DFT results

1. Cs2NaYbI6 [Fm-3m]: r²SCAN+rVV10 J_s 0.025 T, spin polarisation at the Fermi level -61 %
2. C14H22CoN4O12 [P-1]: r²SCAN+rVV10 J_s 0.075 T
3. Sc3Mg2Al [P4/mmm]: r²SCAN J_s 0.050 T, spin polarisation at the Fermi level -2 %
4. KScPuBr6 [P-31c]: r²SCAN+U J_s 0.21 T
5. V6AlAs [Pm-3]: r²SCAN J_s 0.15 T, spin polarisation at the Fermi level -38 %
6. SrLaRh2O6 [Pmn21]: r²SCAN J_s 0.095 T, spin polarisation at the Fermi level -98 %
7. BaSr2Zn2Ge2 [R-3m]: r²SCAN+rVV10 J_s 0.014 T, spin polarisation at the Fermi level -18 %
8. BaSrCa2Rh [P4/mmm]: r²SCAN J_s 0.027 T, spin polarisation at the Fermi level -2 %
9. MnAl2(PO4)2F2·5H2O [P-1]: r²SCAN+U J_s 0.21 T
10. Rb3CeF6 [P21/c]: r²SCAN+U J_s 0.053 T
11. brannerite-type MnV2O6 [C2/m]: r²SCAN+U J_s 0.57 T
12. Gd5Pt3 [P63/mcm]: r²SCAN J_s 2.23 T, spin polarisation at the Fermi level 31 %